Calculated properties

Calculations on the calcium-chlorine pair (CaAl–ClO) in alpha-Al2O3 (most favourable atomic arrangement for each defect charge) with r2SCAN meta-GGA (remark: not checked against measurements) yield a relaxation volume for q = +1, E_F at the VBM of 22.9 Å^3 and a relaxation volume in charge state +1 with the Fermi level at the conduction band minimum of 30.9 Å^3.